Computed values

Formula, Space group, Theory, Remark, Mixing enthalpy with respect to Cmcm VAu₂ and Cmcm VCu₂ [meV atom⁻¹]
V₂CuAu₃, Pm, vdW-DF2, doubtful: it includes the strain energy of another functional's geometry, 23.88